Computed values

At the LDA on r2SCAN+rVV10 geometries level, a free-standing (01-11) film of 6 cation layers cut from hexagonal (P-3m1) La2O3 (indexed on a 3.9 × 3.9 × 6.1 Å cell, 2×1 cell, with 1 H2O taken up on each face per 55 Å² cell) (remark: not checked against measurements) shows an energy relative to the bulk hexagonal (P-3m1) phase and free H2O at 0 K of 84.1 meV per cation.